Computed values

With HISS, we obtain for interstitial O near the interfaces of the Hf0.5Zr0.5O2/SiO2/Si(001) structure (0.7 Å into the amorphous SiO2 from interface 2, the first interface of SiO2 with Hf0.5Zr0.5O2, bonded to 1 Hf + 2 Zr at charge 0, bonded to 1 Hf + 2 Si at charge -2) (remark: one site in one model; a metastable level in HSE06; the defect moves or rebonds away from this site; its depth differs with its charge; the same calculation in HSE06 missed its lab check) a thermodynamic transition level ε(0/-1) relative to the Si valence band maximum of 0.45 eV.
With rev-vdW-DF2, we obtain for the reaction RhCp(CO)2* → Rh(CO)2* + (Cp)* on Rh(211) precovered with 7.3 CO per nm² (1.78 nm² cell) (remark: this method missed its lab check on clean surfaces' barriers; the barrier may be too high, as the path starts above the reactants' lowest state) an energy barrier for the surface reaction from the adsorbed initial state of 0.83 eV and a transition-state energy relative to the gas-phase reactant of -2.65 eV.
With RPBE//rev-vdW-DF2, we obtain for the reaction Ir(EtCp)(cod)* → Ir(cyclo[C(CHCH3)CHCHCHCH])(cod)* + H* on Ir(211) precovered with 7.7 NH per nm² (1.82 nm² cell, cod: 1,5-cyclooctadiene) a transition-state energy relative to the gas-phase reactant of 2.19 eV.
Calculations on H in an interstitial position (H_i) in wurtzite beryllium oxide (overall spin moment 0 μB when the defect charge is +1, 1 μB when it is 0, metastable arrangement when it is 0) with DFT-r2SCAN (remark: one charge is never the lowest (negative U); such values missed their lab check) yield a structural relaxation energy of the q = +1 state from the atomic positions of the q = 0 state of 3.48 eV, a S (q = +1, from the q = 0 geometry) of 33, an effective phonon energy ħΩ in charge state +1, along the +1/0 configuration coordinate of 101 meV, an effective phonon energy ħΩ in charge state 0, along the +1/0 configuration coordinate of 82 meV and a photoluminescence linewidth at 0 K for recombination of a valence-band hole with the defect in charge state 0 of 1.12 eV.